CaZn3O4 (space group Cm) | SevenNet-l3i5 (machine-learned potential) | ΔHf -1.74 eV/atom